Calculated properties

With DFT (r2SCAN), we obtain for monoclinic rubidium aluminum sulfate [C2/m, #12] an avg. Bader charge (Rb) of 0.92 e, an avg. Bader charge (Al) of 2.63 e, an avg. Bader charge (S) of 4.14 e and an avg. Bader charge (O) of -1.48 e.
Calculations on Nb5Rh [Cmmm] with DFT (r2SCAN) yield a volume-normalised absorption cross-section of a small spherical particle in water over 400–700 nm of 12 μm²/μm³ and a volume-normalised absorption cross-section of a small spherical particle in water over 700–1350 nm of 2.6 μm²/μm³.
With DFT (r2SCAN), we obtain for orthorhombic Ag1 Ba1 O9 P3 [P2_12_12_1, #19] a stiffness matrix element C44 of 23.4 GPa, a stiffness matrix element C55 of 15.7 GPa and a stiffness matrix element C66 of 23.4 GPa.
With r2SCAN+rVV10, we obtain for Cu2HgGeTe2Se2 [Fmm2] a ΔEf of -0.19 eV per atom.
Calculations on cubic Au1 Ga1 Zr6 [Pm-3, #200] with DFT (r2SCAN) yield a reflectivity at 450 nm of 60 %, a reflectivity at 550 nm of 67 %, a reflectivity at 633 nm of 73 % and a reflectivity at 650 nm of 72 %.
Calculations on Ti2FeRh [P4/mmm] with DFT (r2SCAN) yield an ε2 at 3 eV excluding the intraband (Drude) term of 21 and an ε2 at 5 eV excluding the intraband (Drude) term of 11.
Calculations on tetragonal Ga2 In1 Mg2 [P4/mbm, #127] with DFT (r2SCAN) yield an ε2 at 0.5 eV excluding the intraband (Drude) term of 122, an ε2 at 0.75 eV excluding the intraband (Drude) term of 72, an ε2 at 1 eV excluding the intraband (Drude) term of 85, an ε2 at 1.25 eV excluding the intraband (Drude) term of 59, an ε2 at 1.5 eV excluding the intraband (Drude) term of 34 and an ε2 at 2 eV excluding the intraband (Drude) term of 16.
With DFT (r2SCAN), we obtain for triclinic Fe2 S4 V1 [P-1, #2] a V/N of 16.6 Å³ per atom.